DFT results

| formula | space group | functional | result |
|---|---|---|---|
| Ag2AsHSe4 | P1 | DFT-r2SCAN | me* at 18° from the (100) plane normal 0.24 m_0; effective mass of electrons at an angle of 8° to the crystallographic b axis 0.35 m_0; electron mass 18° off the [10−1] direction 0.64 m_0 |
| Zr₂V₂C₃ | No. 12 | DFT-r2SCAN | C44 145 GPa; C55 123 GPa; C66 175 GPa; C15 45.4 GPa; C25 -25.1 GPa; C35 16.1 GPa |
| LiMoO₂(PO₄) | No. 14 | DFT-r2SCAN | average Bader charge of Li 0.92 e; average Bader charge of Mo 2.85 e; average Bader charge of P 3.89 e; average Bader charge of O -1.28 e |
| LaFeRu | No. 74 | DFT-r2SCAN | electric field gradient Vzz at La -7.52 ×10²¹ V/m²; EFG asymmetry parameter η at the La site 0.62; modulus of the lanthanum nuclear quadrupole coupling e²Qq/h 37.5 MHz; frequency of the uppermost La NQR line 7.70 MHz; electric field gradient Vzz at Fe -5.21 ×10²¹ V/m²; EFG asymmetry parameter η at the Fe site 0.60 |
| FeCoP | Pnma | DFT-r2SCAN | iron 3d occupation number per atom 6.8; EF-referenced center of mass of the occupied Fe 3d partial DOS -2.55 eV; cobalt 3d occupation number per atom 8.0; EF-referenced center of mass of the occupied Co 3d partial DOS -2.45 eV; phosphorus 3p occupation number per atom 3.7; EF-referenced center of mass of the occupied P 3p partial DOS -5.89 eV |
| Rb2MoO2S2 | C2/c | r²SCAN+rVV10 | C44 10.9 GPa; C55 4.6 GPa; C66 8.1 GPa; C15 4.5 GPa; C25 1.0 GPa; C35 2.0 GPa |
| Au₄In₂Ge | No. 2 | DFT-r2SCAN | average Bader charge of Au -0.51 e; average Bader charge of In 0.79 e; average Bader charge of Ge 0.48 e |
| MoMnAl₂ | No. 99 | DFT-r2SCAN | C11 289 GPa; C12 80.1 GPa; C13 121 GPa; C33 230 GPa; C44 179 GPa; C66 131 GPa |
| RbPuSnS₃ | No. 11 | r²SCAN+rVV10 | NN Sn–S separation 2.52 Å; NN Pu–S separation 2.75 Å; NN Rb–S separation 3.34 Å |
| Y₃RuGa₃Ge₂ | No. 189 | DFT-r2SCAN | volume per atom 20 Å^3/atom |
| Fr₃RhF₇ | No. 127 | DFT-r2SCAN | average Bader charge of Fr 0.95 e; average Bader charge of Rh 2.00 e; average Bader charge of F -0.69 e |
| Cs₃As₂Br₉ (cesium arsenic bromide) | No. 164 | r²SCAN+rVV10 | average Bader charge of Cs 0.86 e; average Bader charge of As 1.04 e; average Bader charge of Br -0.52 e |
| GaGeS₃ | No. 12 | r²SCAN+rVV10 | volume per atom 22 Å^3/atom |
| Ba4SnTeBr2 | P2/m | r²SCAN+rVV10 | electric field gradient Vzz at Sn 3.82 ×10²¹ V/m²; EFG asymmetry parameter η at the Sn site 0.57; electric field gradient Vzz at Te 5.49 ×10²¹ V/m²; EFG asymmetry parameter η at the Te site 0.87 |
| Ti₄PdCu | No. 123 | DFT-r2SCAN | titanium 3d occupation number per atom 2.9; EF-referenced center of mass of the occupied Ti 3d partial DOS -1.37 eV; palladium 4d occupation number per atom 9.3; EF-referenced center of mass of the occupied Pd 4d partial DOS -3.71 eV; copper 3d occupation number per atom 9.7; EF-referenced center of mass of the occupied Cu 3d partial DOS -3.48 eV |
| CsRbMgBr₄ | No. 11 | r²SCAN+rVV10 | energy separation between the two highest valence bands 0.00 eV |
| C4H6DyFO6 | C2/m | r²SCAN+rVV10 | electron effective mass me* along the b direction 1.1 m_0; electron mass 10° off the a-axis 1.6 m_0; effective electron mass at 10° to the ab-plane normal 4.6 m_0 |
| Cs₃Mn₂Br₇ | No. 139 | r²SCAN+U+rVV10 | avg. spin mag. moment per Mn (own + induced) 5 μ_B |
| TaNbAu2 | Cmm2 | DFT-r2SCAN | DOS(EF) 0.65 per eV per atom |
| Y8Ni2Ru | C2/m | DFT-r2SCAN | modulus of the ruthenium nuclear quadrupole coupling e²Qq/h 33.8 MHz; frequency of the uppermost Ru NQR line 9.15 MHz |
| RbKMoS₄ | No. 11 | r²SCAN+rVV10 | ΔEf -1.1 eV atom⁻¹ |
| LaMgAg₂ | No. 166 | DFT-r2SCAN | plasma energy 4.96 eV; r.m.s. Fermi speed 5.33 ×10⁵ m/s; ρλ 11.7 ×10⁻¹⁶ Ω m²; lowest free-carrier plasma energy 3.51 eV; highest plasma frequency ωp in any direction 5.54 eV; ρλ product along the best axis 9.78 ×10⁻¹⁶ Ω m² |
| Sc₄AuAsTe₂ | No. 10 | DFT-r2SCAN | theoretical SOC-corrected band gap 0.00 eV |
| VNiZn₂ | No. 123 | DFT-r2SCAN | DOS(EF) 0.25 per eV per atom |